compound & symmetry & system & functional & result \\
\hline
TaPd$_2$ & I4/mmm & (001) facet, 4.2-Å-thick slab & PBEsol & E$_{surf}$ 2.37 J/m² \\
MgScGa & Pnma & (001) facet, 12.4-Å-thick slab & PBEsol & work function φ 3.93 eV \\